InP (F4̄3m), Fe substituting for In at the (111) coherent twin boundary, rotation twin, q = 0 by r2SCAN (VASP) (remark: not checked against measurements; no larger than its uncertainty) → change in the fault energy per 1% of sites (of the In sites, estimated for a dilute random solution) -0.2 mJ/m²
amorphous In-Ga-Zn oxide (In:Ga:Zn = 2:3:1), O atom (bonded to 2 In and 1 Ga; 3.02 Å from the defect) at interstitial H (charge -1; as H on metal; nearest metals Ga at 1.9 Å, In at 1.9 Å, Ga at 3.0 Å, Ga at 3.2 Å and Ga at 3.3 Å) by r²SCAN (remark: not checked against measurements; a learned potential made the glass; usually not the lowest form at this charge; without the cell's charged background, about 0.2 eV higher per unit of positive charge; with the core hole its sign may differ) → initial-state O 1s core-level binding energy shift relative to the O average in the defect-free film -0.35 eV, defect-induced initial-state shift in the O 1s binding energy of the same atom -0.26 eV
Rh (Fm3̄m), under uniaxial compression along [110], all other stress components relaxed by r²SCAN → (V − V0)/V0 at 0.8% strain in compression -0.4 %, (V − V0)/V0 at 2% strain in compression -1.0 %, (V − V0)/V0 at 4% strain in compression -2.1 %, (V − V0)/V0 at 6% strain in compression -3.1 %, (V − V0)/V0 at 8% strain in compression -4.0 %, (V − V0)/V0 at 10% strain in compression -4.8 %
β-Si3N4(0001) with 6.0 NH2 and 6.0 NH per nm², after 4.0 exchanges per nm² of NH2 for F, one impact of a neutral 50 eV Ar atom, incident along the normal, on a line that passes 1.43 Å from F 0.2 Å below the top and 1.64 Å from H 0.8 Å below the top, slab at 0 K by r2SCAN molecular dynamics (remark: not checked against measurements; a longer run might end differently; one trajectory, not a mean) → relaxed depth of the remaining Ar relative to the host's highest atom, positive below -1.7 Å, distance from the Ar that stays to the nearest H atom (after relaxing) 3.20 Å, number of ruptured slab bonds left unhealed between the remaining atoms after relaxation 8, bond formation count in the slab between the remaining atoms, after relaxing 7